DFT results

compound	space group	method	formation energy [eV per atom]
tetragonal Cs₂PdSe₈	I4₁/acd, tetragonal	revTPSS	-0.52